Calculations on a neutral interstitial H atom (H_i) in YbSi3 (space group I4/mmm, tetragonal) (Yb-rich environment, 64 atoms per supercell) with hybrid DFT (HSE06) (remark: doubtful: it includes the strain energy of another functional's geometry) yield a ΔEf of 1.02 eV.
Calculations on a neutral Zr interstitial in ZrTaV2Ge2 (space group P4mm) (24-atom cell, from the pure elements) with mBEEF (remark: doubtful: it includes the strain energy of another functional's geometry) yield a ΔEf of 7.27 eV.
With MACE-MPA-0 (machine-learned potential), we obtain for a neutral Ti vacancy (V_Ti) (15-fold site) in Ti4N (space group Cmmm, orthorhombic) (Ti-rich environment, 30 atoms per supercell) a ΔEf of 3.19 eV.
Calculations on a neutral Ge vacancy (V_Ge) in La4Ge3 (space group I-43d, cubic) (Ge-rich environment, 28 atoms per supercell) with SevenNet-0 (machine-learned potential) yield a ΔEf of 2.10 eV.